Simulation summary

HSE06 hybrid DFT run on TeO₂ (tellurium(IV) oxide) (#43), +2% axial strain in the [010] direction finished: lattice constant a = 8.095 Å, lattice constant b = 10.54 Å, c-axis lattice parameter = 4.580 Å, mass per unit volume = 5.424 g/cm3, ⟨dNN⟩ = 1.872 Å, shortest bond length from O to its first coordination sphere = 1.872 Å [measured: unstrained TeO2 (P41212): density = 5.75 g/cm³]
N12-SX run on ZnBaSrN₂ (#107) finished: theoretical energy gap = 1.61 eV
DD-r2SCANH run on ordered BiSbS₀.₅Se₀.₅Te₂ (#8), +1% axial strain in the [001] direction finished: theoretical energy gap = 0.70 eV
rev-vdW-DF2 run on ZnPt₂Sc (#139) finished: near-Fermi-level density of states (DOS, window half-width ≈ 0.2 eV) = 0.296 states/eV per atom, Fermi velocity averaged over the Fermi surface = 7.296 10⁵ m/s
DFT (PBEsol) run on In₅N₂PAs₂ (#160) finished: near-Fermi-level density of states (DOS, window half-width ≈ 0.2 eV) = 0.087 states/eV per atom, G_VRH = 27.95 GPa, isotropic Young's modulus in the Voigt–Reuss–Hill (VRH) scheme = 74.42 GPa, C11 = 109.7 GPa, C12 = 51.47 GPa, C13 = 49.15 GPa
SG4 run on CoMoVTi (#216) (remark: without LO-TO splitting) finished: highest phonon wavenumber at q = 0 (without LO–TO splitting) = 271 cm-1
r2SCAN meta-GGA run on In₆CdSr₃O₁₂Te (#160) finished: electron band mass = 0.36 m_e
TPSSh run on half-Heusler sodium zinc antimonide finished: theoretical smallest direct gap = 0.683 eV
DFT (PBEsol) run on Cd₅Mg₂STe₆ (#160), (0001)-plane biaxial strain: +2.4% (remark: without LO-TO splitting) finished: highest phonon wavenumber at q = 0 (without LO–TO splitting) = 352 cm-1
DFT (PBEsol) run on Al₅Ag (#12), lattice fixed to that of NiAl₅ finished: near-Fermi-level density of states (DOS, window half-width ≈ 0.2 eV) = 0.368 states/eV per atom, product of resistivity and electron mean free path, averaged over directions = 7.157 10⁻¹⁶ Ω m²
r2SCAN meta-GGA run on TaMn2 (I4/mmm) finished: near-Fermi-level density of states (DOS, window half-width ≈ 0.2 eV) = 1.269 states/eV per atom, Fermi velocity averaged over the Fermi surface = 2.709 10⁵ m/s
rVV10 run on γ-gallium monoselenide, +1% axial strain in the [11̄00] direction (remark: without LO-TO splitting) finished: highest phonon wavenumber at q = 0 (without LO–TO splitting) = 285 cm-1 [measured: unstrained GaSe (γ, R3m): highest zone-centre phonon = 307.4 cm⁻¹ (single crystal, 298 K, A1 mode, Raman scattering)]
PET-OMat-S (machine-learned potential) run on TiCrCN (#160), at 7.5 GPa (remark: without LO-TO splitting) finished: highest phonon wavenumber at q = 0 (without LO–TO splitting) = 693 cm-1
MACE-MPA-0 (machine-learned potential) run on Zn₂Au₂La (#139) finished: ΔEf = -0.57 eV atom⁻¹
DD-r2SCANH run on ordered Sc₀.₅Ga₀.₅N (#8), +2% axial strain in the [010] direction finished: theoretical smallest direct gap = 3.228 eV
DFT (PBEsol) run on Ga₂S₂Se (#109) finished: ΔEf = -0.65 eV atom⁻¹